Computed values

Calculations on NaCl-type MgO with 2 Sr substituted for Mg per 16 formula units (one quasi-random cell, stress-free, space group Fmmm) with r2SCAN+rVV10 (remark: not checked against measurements) yield an effective CN of Mg atoms of 5.8, a maximum Mg displacement from the ideal position of 0.12 Å and a maximum O displacement from the ideal position of 0.27 Å.

With PBEsol on r2SCAN+rVV10 geometries, we obtain for an unsupported w-ZnO(11-20) film (P6_3mc, 10 cation layers) (after adsorption of 3 HF per 29 Å² on each of the two surfaces) (remark: not checked against measurements) a surface energy σ (mean of both faces, relative to the crystal and free HF at 0 K) of -1.08 J/m^2, an energy above the bulk hexagonal wurtzite phase (P63mc) plus free HF at 0 K of -195.9 meV per cation and a ΔE_ads per HF vs. the bare slab (exothermic if negative) of -1.287 eV.

With HSE06 + Boltzmann transport with a constant mean free path, we obtain for LiHg3 [P63/mmc, hexagonal] (cell and coordinates from the r²SCAN meta-GGA) (remark: not checked against measurements) a Δρ_⊥/ρ_0 (orbital, averaged over three axes, Bλ = 100 T·nm) of 2.9 %, a Δρ_⊥/ρ_0 (orbital, averaged over three axes, Bλ = 1000 T·nm) of 61 %, an orbital Δρ/ρ (B ∥ I, three-axis average, Bℓ = 100 T nm) of 1.2 % and an orbital Δρ/ρ (B ∥ I, three-axis average, Bℓ = 1000 T nm) of 21 %.

Calculations on hydroxylated anatase TiO2(001), with 4.7 terminal OH per nm², after adsorbing 6.2 HF per nm² (1.28 nm² cell) with r2SCAN+rVV10 (remark: a rebuilt layer, which a real surface needn't reach) yield a mean Bader charge per added hydrogen atom bonded to 1 O of 0.63 e and a mean H-O bond distance for added H coordinated to 1 O of 0.986 Å.

With ωB97X-D3(BJ), we obtain for the reaction of IrCl3 with SiH4 to form Ir(SiH3)Cl2 and HCl in the gas phase a Δ_rS(298 K, 1 bar) of 9.2 J/(mol K) and a reaction zero-point energy change ΔE_ZPE of -0.5 kJ mol⁻¹.

With ωB97M-V//ωB97X-D3(BJ), we obtain for gaseous GaHI (name: hydridoiodogallium) (remark: not checked against measurements) a VIE of 8.15 eV, an adiabatic IP of 7.18 eV and an adiabatic electron affinity E_ea of 2.23 eV.

With RPBE + Boltzmann transport with electron-phonon scattering, we obtain for Ti2Cd [I4/mmm, tetragonal] (remark: the same calculation in r2SCAN missed its lab check on Hall coefficients for a constant mean free path) a weak-field ordinary Hall coefficient at 295 K with the magnetic field along the a axis of 12.5 ×10⁻¹⁰ m³/C, an initial slope dρ_H/dB of the ordinary Hall resistivity at 295 K for B ∥ c (negative if electron-like) of 4.14 ×10⁻¹⁰ m³/C, an ordinary R_H at 295 K (low-field limit, directional average, negative if electron-like) of 9.72 ×10⁻¹⁰ m³/C and a phonon-limited Hall mobility at 295 K from direction-averaged transport coefficients of 23 cm2/V·s.

Calculations on the fcc-Rh(111)/bcc-Ta(110)/fcc-Rh(111) double interface enclosing 7 atomic planes of Ta (lowest layer named first, shared in-plane supercell holding 11:9:11 surface cells, peak strain 0.4%, angle between close-packed rows across the lower interface 5°, across the upper 5°, metal on both sides oriented alike) with r2SCAN (remark: this method missed its lab check; an idealized interface; it has moments that may be an artifact) yield an adhesion energy of the Ta/upper Rh interface of 5.59 J/m^2.

With HSE06, we obtain for a regular Si-Si bond with added NH near the interface of nitrided SiO2 on Si(001) (z = 1.2 Å into Si, with z = 0 at interface 1) (remark: one site in one model; a lower structure may be missing; not checked against measurements) a binding energy of NH at the defect relative to a free NH radical (positive if bound), same charge 0 before and after of 4.93 eV, a binding energy (positive if bound) relative to a free NH radical (Fermi level at the VBM of Si) of 4.93 eV, a binding energy (positive if bound) relative to a free NH radical (Fermi level at mid-gap of Si) of 4.93 eV and a binding energy (positive if bound) relative to a free NH radical (Fermi level at the CBM of Si) of 4.93 eV.

With PBEsol, we obtain for wurtzite Al0.67Sc0.33N with Ca on 2.08% of the cation sites and Ti on 2.08% of the cation sites (stress-free, one quasi-random Al30Sc16TiCaN48 cell) a piezoelectrically stiffened longitudinal sound velocity along the c axis of 8.30 km s⁻¹.

Calculations on V_O in amorphous In-Ga-Zn-O (In:Ga:Zn = 2:1:2 at. ratio) (sample-averaged) with r2SCAN (remark: a learned potential made the glass; not checked against measurements; the RPA puts such levels lower in energy) yield a depth of the thermodynamic transition level ε(+2/0) below the CBM, using the most stable site for each charge of -0.49 eV.

With TASK, we obtain for LaPd2Si2 [I4/mmm, tetragonal] (remark: not checked against measurements) a ρλ along the a axis at constant λ of 15.5 ×10⁻¹⁶ Ω m², a product of bulk resistivity and electron mean free path for current along c, with constant mean free path of 8.61 ×10⁻¹⁶ Ω m² and a direction-averaged ρ₀λ product (constant mean free path approximation) of 12.3 ×10⁻¹⁶ Ω m².

With RPBE, we obtain for an aluminum interstitial (Al_i) in Al3Zr [I4/mmm, tetragonal] (D0₂₃ structure) (remark: the same calculation in r2SCAN missed its lab check on diffusion in compounds; a lower path may exist) a c-axis migration barrier of 1.25 eV and a c-axis diffusion activation energy Q, E_f + E_m, stoichiometric composition at 300 °C of 3.46 eV.

Calculations on gaseous Sc(NH2)2 (name: diamidoscandium) with CCSD(T)//ωB97X-D3(BJ) (remark: not checked against measurements) yield a VIE of 5.93 eV, an adiabatic IP of 5.85 eV, an electron affinity (vertical) of 0.75 eV, an adiabatic electron affinity E_ea of 0.82 eV and a vertical detachment energy of the anion of 0.81 eV.

With HSE06, we obtain for iridium at the aluminum position (IrAl) in ordered In0.125Al0.875N [Cm, monoclinic] (alloy with ordered site occupancy, 4b crystallographic site with 4 adjacent nitrogen atoms, 1.90 Å away on average) a highest stable charge state of 2 e and a minimum stable charge state of -2 e.

With r2SCAN-D4//ωB97X-D3(BJ), we obtain for dissociative attachment (e + CdBr → Cd + Br⁻, gas phase) (remark: not checked against measurements) a thermochemical threshold at 0 K of -1.61 eV.

With r2SCAN+rVV10, we obtain for a defect-free freestanding 1H-WS2 monolayer with one He atom on it a zero-point energy correction at the permeation transition state relative to the free gas of 0.114 eV.

With r2SCAN+rVV10, we obtain for GaN(10-10) (initially clean) + 9.1 HCl(ads) per nm² (surface area of 0.99 nm² per cell) (remark: a rebuilt layer, which a real surface needn't reach) a highest occupied energy level in the top half of the slab with respect to vacuum of -7.56 eV and a LUMO level of the upper half of the slab relative to vacuum of -4.84 eV.

Calculations on Cl on C's site in C [Fd-3m] (charge -1, 2 unpaired electrons, no free-carrier scattering, 1e20 defects/cm³) with PBEsol (partly with r2SCAN force constants) + T-matrix and Boltzmann transport (remark: the same calculation in r2SCAN missed its lab check on dopants that give free carriers; leaves out scattering by the defect's spin or reorientation; from a small supercell, whose images affect the defect strongly; the force constants are rough) yield a κ_L (300 K, boundary MFP 20 nm) of 59.3 W/(m·K), a κ_L (300 K, boundary MFP 100 nm) of 142 W/(m·K) and a κ_L (300 K, boundary MFP 1000 nm) of 250 W/(m·K).

Calculations on the etch step (*Si)2(*SiH)SiF + HF(g) → (*Si)2SiF2 + *SiH2 (HF breaking the Si-Si dimer bond; doped with As; As in place of a subsurface Si, two bonds from the site) on silicon (100) surface in the 2×1 reconstruction with one hydrogen atom at each end of every dimer (simulation cell of 1.18 nm²) with RPBE//r2SCAN+rVV10 (remark: r2SCAN+rVV10 missed its lab check on barriers; a state is metallic, and so sensitive to the k-mesh; for very heavy doping, and the dopant's effect is uncertain by about 0.1 eV) yield a ΔE‡ relative to the adsorbed reactants of 1.52 eV, a transition-state energy minus the sum of the isolated reactant energies of 1.45 eV and a reverse activation barrier of 2.30 eV.

With B3LYP-D4/C-PCM, we obtain for the first transition state in the aqueous cleavage of the Si-O bond of Si(OH)3-OSi(OH)3 (a cluster model of SiO2) by HF2⁻ (no further explicit waters, etchant at 1 mol/L, associative path; at this point: Si-F forms) a Si–O distance to the leaving group of 1.672 Å, an absolute value of the imaginary frequency of 134 cm⁻¹, a bond-forming Si–F distance of 2.157 Å and an angle between the forming bond and the leaving-group bond of 179 °.

Calculations on gaseous CHBr2 (name: dibromomethyl radical) with ωB97X-D3(BJ) yield a Hirshfeld charge of the carbon atom of -0.10 e, a Hirshfeld charge of the hydrogen atom of 0.07 e, a partial charge per Br atom (Hirshfeld) of 0.02 e, a Hirshfeld atomic spin population of carbon of 0.66, a Hirshfeld atomic spin population of hydrogen of 0.04 and a Hirshfeld N_α − N_β for each Br atom of 0.15.

With r2SCAN with semicore states, we obtain for an O atom (bonded to 2 In and 1 Ga at 1.89 to 2.12 Å) in amorphous In-Ga-Zn oxide (In:Ga:Zn = 10:1:1) (defect-free, quenched sample 3) (remark: such values missed their lab check; a learned potential made the glass) an oxygen-17 quadrupolar coupling C_Q of 4.41 MHz.

Calculations on SiMe3(OMe) adsorbed on hydroxylated α-Al2O3(0001), with 15.3 bridging OH per nm² (molecularly adsorbed at 0.73 per nm²) with r2SCAN+rVV10 yield a total Bader charge summed over the adsorbate atoms, net of nuclear charge of 0.01 e and an adsorption-induced vacuum level shift of -0.22 eV.

With harmonic transition-state theory on RPBE//rev-vdW-DF2, we obtain for the elementary step Cp2ScCl_ads + Al(CH3)2_ads → Cp2Sc_ads + Al(CH3)2Cl_ads on the Al/Sc-terminated (111) facet of Al3Sc (remark: the saddle is only one stage's, and another may be higher; DFT didn't follow the whole path) a log10 of the forward rate constant in s⁻¹ at 200 °C, per site at unit coverages of 4.9, a log10 of the forward rate constant in s⁻¹ at 300 °C, per site at unit coverages of 6.2, a log10 of the forward rate constant in s⁻¹ at 400 °C, per site at unit coverages of 7.1 and a log10 of the site-normalized backward rate constant in s⁻¹ at unit coverages, 300 °C of 10.5.

Calculations on OH* on Al-terminated RuAl(100) with r2SCAN+rVV10//rev-vdW-DF2 (remark: the same calculation in rev-vdW-DF2 missed its lab check) yield a formation energy w.r.t. H2O(g) + H2(g) of -1.34 eV.

Calculations on an unsupported 8-cation-layer (011) slab cleaved from ferroelectric o-HfO2 (Pca21) (polar axis ∥ c, double-sided H2O adsorption at 3 per 37 Å² per face) with PBEsol on r2SCAN+rVV10 geometries (remark: not checked against measurements) yield a bulk energy of the parent phase with respect to monoclinic P21/c bulk of 60.0 meV per cation.

With r2SCAN-D4//ωB97X-D3(BJ), we obtain for the gas-phase dissociative electron attachment e⁻ + TiO(OH)2 → TiO(OH)⁻ + OH (remark: not checked against measurements; a ground state's spin is unsure) a thermochemical threshold at 0 K of 4.10 eV.

Calculations on the aqueous conversion of [Mn(C3H2O4)(H2O)4] (octahedral, sextet, ligand bound by 2 carboxyl O) to [Mn(C3H2O4)(H2O)5] (octahedral, sextet, ligand bound by 1 carboxyl O) (balanced by liquid water; ligand, in any protonation state: malonate) with ωB97M-V/SMD//B3LYP-D4 with no outer waters (remark: not checked against measurements) yield a standard Gibbs energy change at 25 °C of 21.6 kJ mol⁻¹.

With RPBE on rescaled r2SCAN geometries, we obtain for the Mo_Cu-H_i pair in Cu [Fm-3m, cubic] (supercell of 108 sites, pair distance 3.22 Å, 3 shared host neighbours, H with 6 neighbouring Cu) (remark: not checked against measurements) a binding energy E_b (positive values indicate an attractive interaction) of -0.102 eV.

Calculations on wurtzite ZnO with In on 4.17% of the cation sites and compensating vacancies on 2.08% of the cation sites (stress-free, one quasi-random Zn45In2O48 cell, single domain) with r2SCAN+rVV10 (remark: not checked against measurements) yield a C11 of 192 GPa, a C12 of 121 GPa, a C13 of 102 GPa, a C33 of 173 GPa and a C44 of 35 GPa.

With ωB97X-D3(BJ), we obtain for the homogeneous gas reaction ScCl3 + SiCl2 → Sc(SiCl3)Cl2 (bond insertion) a Δ_rS(298 K, 1 bar) of -161.2 J/(mol K) and a reaction zero-point energy change ΔE_ZPE of 5.1 kJ mol⁻¹.